Computed values

one-shot HSE06 on r²SCAN+rVV10 orbitals and geometries gives an m-Hf<sub>0.5</sub>Zr<sub>0.5</sub>O<sub>2</sub> (111) slab in vacuum (P21/c, 5 cation layers) (Hf and Zr in alternate planes, with 4 × (O added as a peroxide) on each face per 49 Å² cell) (remark: this method missed its lab check; the k-mesh can miss a band edge) an ionization energy from the bulk VBM at the surface with the higher vacuum level of 9.13 eV and a bulk-referenced IP of the surface with the lower vacuum energy of 8.98 eV.

r²SCAN+rVV10 predicts that H-adsorbed diamond(100) (θ = 7.9 H/nm², clean starting surface: 2×1, symmetric dimers) (1.01 nm² cell) (remark: r2SCAN+rVV10's magnetism here may be an artefact) has a q_C from Bader analysis before modification, averaged over surface C that will bond to 1 added H of -0.04 e, a mean QTAIM (Bader) atomic charge of surface C in the modified surface, 1 added H attached of 0.03 e, a mean C–C back-bond length before modification, for back bonds that stay intact, surface C bonded to 1 of the added H of 1.469 Å and an average length of the unbroken C–C back bonds after surface modification, for surface C atoms with 1 added H attached of 1.560 Å.

hybrid DFT (HSE06) predicts that a Si dangling bond (backed by three Si, a centre of the Pb family) near the interface of SiO<sub>2</sub> on a Si(001) substrate (model #2) (1.2 Å into the Si from interface 2, total charge 0, reaction: Si• + H2 → Si-H + H) (remark: one path at one site in one model; the released atom ends up bonded, not free; this method missed its lab check) has an E<sub>IS</sub> relative to neutral DB + H<sub>2</sub>(g) of 0.36 eV, a ΔE<sub>TS</sub> vs. DB⁰ + H<sub>2</sub>(g) of 0.83 eV, a final-state energy, E<sub>FS</sub>, with the bare neutral dangling bond and H<sub>2</sub> in the gas phase as the energy zero of 0.23 eV and a reaction energy from isolated reactants to isolated products of 1.13 eV.

RPBE ΔSCF on r²SCAN+rVV10 geometries predicts that a C atom (bonded to 2 H, N and C; one of 3 alike) of intact adsorbed NEt3 on Mo(110) (clean surface) (coverage 0.89 per nm²) (remark: not checked against measurements) has a core-level C 1s binding-energy shift (relative to C bonded to 2 H, N and C in gaseous NEt3, after adding the adsorbate-free surface's work function) of -0.76 eV.